| compound | symmetry | system | theory | result |
|---|---|---|---|---|
| rhombohedral MnO6Ti2Zn | R3 | V_Zn[0], 40-atom supercell | BLYP | net spin magnetic moment per cell 18 μ_B; largest on-site spin moment 4.250 μ_B |
| B1 PY | - | H_i[0], Y-rich case, periodic cell with 32 atoms | PET-MAD-S 1.6 (machine-learned potential) | defect formation energy 0.94 eV |